{"compound": "monoclinic Ge3O4", "space_group": "P2_1/c", "method": "mTASK", "calculated smallest direct gap [eV]": 3.829}
{"compound": "RbCaSbI6", "space_group": "P312", "method": "HSE06", "calculated smallest direct gap [eV]": 3.231}